Computed values

When a single Ti adatom at a close-packed step of Pt(100) is calculated with transition-state theory on RPBE with r²SCAN+rVV10's prefactor (remark: the same calculation in r2SCAN+rVV10 missed its lab check on barriers; the adatom is metastable, as it's lower once it enters or rearranges the surface; the prefactor is assumed, and may be tenfold off), the rate constant k(25 °C) per path for descent of the step by the exchange mechanism is 1e+08 s⁻¹, the rate constant k(100 °C) per path for descent of the step by the exchange mechanism is 8.6e+08 s⁻¹, the rate constant k(250 °C) per path for descent of the step by the exchange mechanism is 9.6e+09 s⁻¹ and the rate constant k(400 °C) per path for descent of the step by the exchange mechanism is 3.7e+10 s⁻¹.